DFT results

gaseous TiH⁺, triplet, cation of: titanium monohydride by ωB97X-D3(BJ) -> Ti-H distance 1.697 Å
gaseous TiHCl2⁻, triplet, anion of: dichlorohydridotitanium by ωB97X-D3(BJ) -> Ti-H distance 1.811 Å, shortest Ti-Cl distance (center to ligand) 2.349 Å, longest Ti-Cl distance (center to ligand) 2.363 Å, Cl-Ti-Cl angle 129 degrees, smallest Cl-Ti-H angle 110 degrees, largest Cl-Ti-H angle 121 degrees
gaseous TiHCl⁻, quartet, anion of: chlorohydridotitanium by ωB97X-D3(BJ) (remark: a ground state's spin is unsure) -> Ti-H distance 1.884 Å, Ti-Cl distance 2.398 Å, Cl-Ti-H angle 147 degrees